DFT results

[r2SCAN] silicon (Fd-3m, #227), C on an interstitial site at the Shockley partial with a 30° angle between Burgers vector and dislocation line, Burgers vector 1/6⟨112⟩, line along ⟨110⟩, glide plane (111), core structure: glide set, with its core atoms paired along the line, one defect per 15.4 Å of line: distance from C to its nearest atom (at the core, charge 0) = 1.73 Å, Löwdin charge of C (at the core, charge 0) = -0.94 e, distance of its best site from the core's centre (charge 0) = 1.7 Å, excess Voronoi volume of its best site in the clean core (charge 0) = 2.2 %
[r2SCAN] gallium arsenide (F-43m, #216), Ga-core undissociated 60° dislocation with C on the As site,, Burgers vector 1/2⟨110⟩, line along ⟨110⟩, glide plane (111), core structure: glide set, with a 5/7 ring and a single period, one defect per 16.0 Å of line: distance from C to its nearest atom (in the bulk, charge -1) = 2.04 Å, Löwdin charge of C (in the bulk, charge -1) = -0.75 e